First-principles data

At the LAK on r2SCAN geometries level, an O atom (bonded to 2 In and 1 Zn; 3.89 Å from the defect) at interstitial H (charge +1; as a hydroxyl; nearest metals In at 2.5 Å, In at 2.6 Å, In at 2.7 Å, Zn at 2.9 Å and Ga at 3.2 Å) in a-InGaZnO<sub>4</sub> at a low density of 4.75 g/cm³ (remark: such values missed their lab check; a learned potential made the glass) shows a C_Q (e²qQ/h) of ¹⁷O of 4.23 MHz.